DFT results

| Compound | Space group | System | Method | Remark | Result |
|---|---|---|---|---|---|
| Tl2Cu2SnSe4 | Fmm2 | neutral Tl-on-Sn antisite, 36-atom cell, from the pure elements | WC | doubtful: it includes the strain energy of another functional's geometry | formation energy E_f 0.68 eV |
| TiNbMo4Ru2 (11-20) surface | R-3m | 11.0 Å slab | r²SCAN | - | γ_surf 2.53 J/m^2 |
| CaScSb (100) surface | I4/mmm | 8.9 Å slab | mBEEF | doubtful: it includes the strain energy of another functional's geometry | γ_surf 0.89 J/m^2 |
| Hf4CuSi | P4/mcc | Nb_Hf center, substituted fraction x = 1/16 | v2-sregTM | - | density of states within about 0.4 eV of the Fermi energy 0.912 states/eV per atom |
| ScSbO4 | C2/c | N_O center (next to 2 Sb and 1 Sc), substituted fraction x = 1/16 | HSE06 | - | calculated maximum gap around the Fermi energy 2.925 eV; calculated energy gap between occupied and unoccupied states 2.925 eV; total magnetization of the cell 1 Bohr magnetons; highest spin moment of any atom 0.730 Bohr magnetons |
| Sc4Pd2CuIn | R-3m | - | r²SCAN+SOC | - | density of states within about 0.4 eV of the Fermi energy 0.661 states/eV per atom |
| Cs2ScCoBr6 (10-10) surface | P-3m1 | 19.7 Å slab | HSE06 | - | magnetization M 0.20 μB/atom |
| Sc4GaC2Sb | P-6m2 | - | PBEsol | - | volume per atom 17.1 Å³ per atom |
| SnReS4 | Cm | - | vdW-DF | - | density of states within about 0.4 eV of the Fermi energy 0.339 states/eV per atom |
| Cs2AsBr5 | I4mm | - | HSE06 | - | calculated maximum gap around the Fermi energy 3.541 eV; calculated energy gap between occupied and unoccupied states 3.541 eV |
| CaMg4Ag2 | P42/mnm | (001) surface, 6.8 Å film | PBEsol | - | γ_surf 0.88 J/m^2 |
| Mo4SSe6Te | Pm | Vac_Mo^{×} center (site 3 of 4), 24-atom supercell, elemental reference states | PET-OMAD-S+D3(BJ) (machine-learned potential) | doubtful: the cell, or its vacuum, may be too small for this result | formation energy E_f 3.92 eV |